{"compound": "hexagonal BaCu₂Pd₃", "space_group": "P6/mmm", "method": "r²SCAN", "bulk modulus [GPa]": 105}